Calculated properties

| crystal | space group | system | method | remark | result | observed |
|---|---|---|---|---|---|---|
| MgCdPI | P3m1 | - | r2SCAN+D3(BJ) | - | volume 30.7 Å³/atom | - |
| monoclinic BaSnF4 (barium tetrafluorostannate) | P2_1, monoclinic | - | DFT-PBE | - | density 4.652 g/cm³; lattice constant a 4.691 Å; lattice constant b 5.851 Å; β of the conventional cell 95.92 °; mean distance from the Ba site to its 6 nearest neighbours 2.710 Å | BaSnF4 (tetragonal, P4/nmm): density 5.15 g/cm³ (X-ray density) |
| 21R-silicon carbide | - | +4.5% uniaxial deformation along [1-100], cell otherwise fixed | MEAM (force field) | - | energy relative to the unstrained cell 26.65 meV/atom; uniaxial stress, positive in tension 17.80 GPa | - |
| SnMo2Te6 | P-3m1 | - | DFT-PBE | doubtful: the average over energy may be far from the value at the Fermi level itself, and can even change the other way | density of states within about 0.2 eV of the Fermi level 0.597 states/eV per atom | - |
| orthorhombic Hg5S4Se | Imm2, orthorhombic | - | DFT-PBEsol | doubtful: two programs disagree under PBEsol | formation energy -0.18 eV/atom | - |
| MnFePd6 | Fm-3m | - | DFT-PBEsol | - | volume 14.2 Å³/atom | - |
| orthorhombic Mg2Zn3O5 | Imm2, orthorhombic | +0.5% isotropic strain within the (010) plane | DFT-PBEsol | - | lattice constant a 3.249 Å; lattice constant b 16.01 Å; lattice constant c 4.583 Å; density 4.523 g/cm³; mean distance to the nearest neighbour 1.974 Å; shortest distance from Zn to its first shell of neighbours 1.972 Å | - |
| tetragonal Zn3CdS2Te2 | P4/mmm, tetragonal | - | DFT-PBE | - | density 5.925 g/cm³; mean distance to the nearest neighbour 2.683 Å; lattice constant a 4.014 Å; lattice constant c 10.92 Å; mean distance from the Zn site to its 6 nearest neighbours 2.788 Å | - |